Simulation summary

ordered Sc0.5Al0.5N in Pna21, no. 33
functional: DFT (PBE)
formation energy from the elements: -1.50 eV atom⁻¹

ordered Zn0.5Cd0.5WO3 in R3, no. 146, P = 10 GPa
functional: DFT-LDA
computed energy band gap: 0.00 eV